Calculated properties

compound  space group  system  method  remark  result
IrTe2  C2/m  (100) surface, 10.0 Å film  PBEsol  -  electronic DOS in a window of about ±0.2 eV centered on the Fermi energy 0.467 states/eV per atom
LiNi2Sn  Fm-3m  -  r²SCAN  -  electronic DOS in a window of about ±0.2 eV centered on the Fermi energy 0.597 states/eV per atom; average Fermi velocity 5.468 10⁵ m/s
F1 Li2 O2 V1  -  (100)-oriented slab, thickness: approx. 9 Å, indexing: ordered cell, substitution: Fe for outermost V  LDA  -  electronic DOS in a window of about ±0.2 eV centered on the Fermi energy 0.350 states/eV per atom; spin polarization near E_F 27.16 %; max. atomic spin moment m_s 2.790 μB
PdNi2  P-3m1  (10-10) surface, 11.4 Å film  PBE  doubtful  electronic DOS in a window of about ±0.2 eV centered on the Fermi energy 1.657 states/eV per atom; max. atomic spin moment m_s 0.837 μB